Calculations on Al2Re (P-3m1) with DFT (PBE) (remark: doubtful: it includes the strain energy of another functional's geometry) yield a formation energy of -0.12 eV per atom.
With non-SCC DFTB (tight binding), we obtain for orthorhombic tridymite (SiO2) (C2221) (+1.5% uniaxial strain along [100], other dimensions held) an energy relative to the unstrained cell of 0.598 meV/atom and a uniaxial stress, positive in tension of 0.932 GPa.
With r2SCAN meta-GGA, we obtain for Cs2Rb2Cr2O5 (C2/c) a magnetic moment of 0.00 μB per atom.
With DFT (PBEsol), we obtain for Zn3WN4 (Pmc21) a hole mass (harmonic mean over directions) of 1.389 m_e and an energy relative to the Pmn21 order of 151.9 meV/atom.
Calculations on TiFeSb (F-43m) with DFT (PBEsol) yield a volume of 16.9 Å³ per atom.
Calculations on AuCuSn2 (P-3m1) with DFT (PBE) yield a computed band gap of 0.00 eV.
With SevenNet-l3i5 (machine-learned potential), we obtain for ThTc2Si2 (I4/mmm) (-0.8% (001) biaxial strain) a lowest optical phonon at the zone centre (negative if imaginary) of 57.92 cm⁻¹.
Calculations on MnFePtNi9 (P4mm) with PET-OMat-S (machine-learned potential) yield a volume of 11.5 Å³ per atom.
Calculations on Mg4As2Te (P-6m2) with HSE06+D3(BJ)-ATM yield a computed smallest direct gap of 1.617 eV.
With MACE-MPA-0 (machine-learned potential), we obtain for CoNiSi2Sb2 (R3m) (remark: without LO-TO splitting) a highest zone-center phonon of 272 cm⁻¹.
Calculations on Sc3Ge2Cl (P-3m1) with rSCAN (remark: doubtful: it includes the strain energy of another functional's geometry) yield a formation energy of -1.10 eV per atom.
With WC, we obtain for GeSc2Se2Te2 (R-3m) (remark: doubtful: it includes the strain energy of another functional's geometry) a formation energy of -0.55 eV per atom.
Calculations on LiSbTe2 (R-3m) (-2% (0001) biaxial strain) with HSE06@PBE yield a computed band gap of 1.04 eV.
Calculations on MnFe2Pt3Ni6 (Pmm2) with PET-OMat-S (machine-learned potential) yield a formation energy of -0.20 eV per atom.
Calculations on MoReSSe3 (P3m1) (at 2 GPa) with PBE+D3(BJ) yield a lattice constant a of 3.212 Å, a lattice constant c of 12.24 Å, a density of 8.366 g/cm³, a mean distance to the nearest neighbour of 2.472 Å, a shortest distance from Re to its first shell of neighbours of 2.367 Å and a longest distance from Re to its first shell of neighbours of 2.560 Å.
Calculations on GaSbP2 (P-4m2) (in the GaAlP2 lattice) with MACE-MPA-0 (machine-learned potential) yield a lowest optical phonon at the zone centre (negative if imaginary) of -75.06 cm⁻¹.